First-principles data

HSE06-D3(BJ)//r2SCAN+rVV10 gives the etch step (*Ge)2(*SiCl)SiCl + Cl(g) → (*Ge)(*SiCl)SiCl2 + *Ge• (Cl• breaking the Si-Ge back bond, from the Si side; Ge in place of two of the site's Si neighbours) on (2×1) Si(100) with Cl on every dimer atom, one each (in-plane supercell area: 1.18 nm2) (remark: not checked against measurements; without the halogen atom's spin-orbit coupling) an adsorption energy before reaction (negative if bound) of -0.24 eV.

ωB97M-V//r2SCAN+rVV10 gives the reaction O-V(NEtMe)3* + H2O → O-V(NEtMe)2(OH)* + HNEtMe (co-reactant's ligand exchange; following O-H* + V(NEtMe)4 → O-V(NEtMe)3* + HNEtMe; the grafted V is bonded to one O of the surface) on silanol-terminated SiO2(101) in the α-cristobalite structure, α_OH = 4.9 OH/nm² (single silanols only) (1.63 nm² simulation cell) (remark: not checked against measurements) an adsorption energy before reaction (negative if bound) of -0.59 eV, an energy of reaction between isolated reactants and isolated products of -0.12 eV, a ΔE_rxn from the separated reactants to the separated products, at the most favourable site found of -0.39 eV, an energy of the adsorbed products relative to the separated reactants, before desorption of -0.76 eV and a ΔE_des of the gaseous product of 0.64 eV.

HSE06-D3(BJ)//r2SCAN+rVV10 predicts that the ligand transfer F* + GeCl4 → Cl* + GeFCl3, which hands Cl to a top Al atom (originally bonded to 2 O and 2 F) on amorphous-phase Al2O3, θ(F) = 7.2 nm⁻² (in-plane supercell area: 1.11 nm2) (remark: not checked against measurements; one patch of a glass that a learned potential made; the surface is metastable, as it has a lower form) has an adsorption energy before reaction (negative if bound) of -0.72 eV, an E_rxn, isolated reactants to isolated products of 0.30 eV, a ΔE from separated reactants to adsorbed products, prior to desorption of -0.14 eV and an energy change on desorption of the gaseous product of 0.44 eV.

r2SCAN+rVV10 predicts that the etch step (*N)2SiF2 + HCl(g) → (*N)SiClF2 + *NH (HCl breaking the Si-N back bond; once the site has reacted with 1 HF) on NH2/NH-terminated β-Si3N4(10-10) (4.5 NH2/nm², 4.5 NH/nm²) (lateral cell size: 1.32 nm²) (remark: not checked against measurements; a proton is already shared or passed in the adsorbed state) has a reactant adsorption energy (negative if bound) of -1.26 eV.

RPBE//r2SCAN+rVV10 predicts that the reaction GeH3SiH3(g) → GeH2SiH3* + H* (dissociative adsorption) at two bonded surface atoms (bare Ge and bare Ge) on otherwise H-saturated Ge(110) (1.36 nm² simulation cell) (remark: not checked against measurements) has an adsorption energy before reaction (negative if bound) of 0.22 eV and an energy change on going from the separated reactants to the product of -0.80 eV.

HSE06-D3(BJ)//r2SCAN+rVV10 predicts that the reaction Si3H8(g) → Si2H5* + SiH3* (dissociative adsorption; Si2H5 goes to the Ge atom and SiH3 to the Sn atom) at the two atoms of one dimer (bare Ge and bare Sn) on otherwise H-terminated Ge(001)-(2×1) (2.56 nm² simulation cell) (remark: not checked against measurements) has an adsorption energy before reaction (negative if bound) of -0.80 eV and a ΔE_rxn from the separated reactants to the product, at the most favourable site found of -2.21 eV.